Q: What does PBEsol give for the (100) face of orthorhombic OsB2 (Pmmn) (5.7 Å thick layer)?
A: The surface energy is 2.8 J/m2.